[HSE03] HfTaSe (P4/nmm), sheet, 2 layers: electron work function = 4.01 eV
[HSE] monoclinic PdCo3SiGe3 (Cm), (010)-oriented surface, film thickness 3.6 Å: electron work function = 4.81 eV
[GGA-PBEsol] HfZrS2Te2, free-standing 2D crystal: electron work function = 5.04 eV
[r²SCAN] ZrNb2Mo2, (001) surface slab, film thickness ~9 Å, plane indexed on the ordered lattice, Cr replacing the outermost Mo atoms (remark: doubtful): electron work function = 4.18 eV
[GGA-PBEsol] tetragonal Zr2PtGe2 (P4/mbm), (100)-oriented surface, film thickness 9.8 Å: electron work function = 3.63 eV
[rVV10] monoclinic Hf2VSe3Te3 (Cm), free-standing 2D crystal, 2-layer stack (remark: doubtful): electron work function = 5.30 eV
[N12] orthorhombic Rh6NiAl5 (Cmmm), (010)-oriented surface, film thickness 18.8 Å: electron work function = 4.60 eV
[LDA] rhombohedral CuAl4 (R-3m), (10-11)-oriented surface, film thickness 4.9 Å: electron work function = 4.42 eV